DFT results

Pb$_{4}$S$_{3}$Se [R$\bar{3}$m, #166] by GGA-PBEsol → unit cell dimension a 4.205 Å, length of lattice vector c 41.19 Å, mass per unit volume 7.929 g/cm3, avg. NN distance r$_{NN}$ 2.963 Å, minimum nearest-neighbour distance 2.952 Å
TiTa$_{3}$C$_{4}$ [P4/mmm, #123] by GGA-PBEsol → unit cell dimension a 3.121 Å, length of lattice vector c 8.818 Å
BiIn$_{7}$Ag$_{4}$ [Amm2, #38] by r²SCAN (remark: doubtful: the k-mesh, or the interpolation on it, may be too coarse) → unit cell dimension a 9.803 Å, length of lattice vector b 5.778 Å, length of lattice vector c 9.777 Å
Ga4Te2SeS, sheet by GGA-PBEsol → unit cell dimension a 3.863 Å, length of lattice vector b 6.640 Å, avg. NN distance r$_{NN}$ 2.456 Å, height difference Δz between the highest and lowest atoms 5.168 Å, mean separation ⟨d⟩ between gallium and its 4 closest neighbors 2.506 Å